* clean Si0.5Ge0.5(001)-2×1, strained to the lattice of Si (−2.0%), reaction PH3(g) → PH2* + H* (dissociative adsorption) at the two atoms of one dimer (bare Ge and bare Ge), 2.36 nm² cell: transition-state theory on RPBE//r2SCAN+rVV10 (remark: r2SCAN+rVV10 missed its lab check on barriers; one random arrangement of the alloy; the adsorbed state is at another site) log10 of the rate constant of crossing the barrier in s⁻¹ (from the adsorbed state, 400 °C) 4.1, log10 of the rate constant of crossing the barrier in s⁻¹ (from the adsorbed state, 600 °C) 6.1, log10 of the rate constant of crossing the barrier in s⁻¹ (from the adsorbed state, 800 °C) 7.3, log10 of the rate constant of crossing the barrier in s⁻¹ (from the adsorbed state, 1000 °C) 8.1
* β-Si3N4(0001) with 6.0 NH2 and 6.0 NH per nm², reaction N-BCl2* + N2H4 → N-BCl(NHNH2)* + HCl (co-reactant's ligand exchange; following N-H* + BCl3 → N-BCl2* + HCl; the grafted B is bonded to one NH of the surface), 1.50 nm² cell: transition-state theory on ωB97M-V//r2SCAN+rVV10 (remark: r2SCAN+rVV10 missed its lab check on barriers; the products lie above the transition state) log10 of the rate constant of crossing the barrier in s⁻¹ (from the adsorbed state, 400 °C) 8.7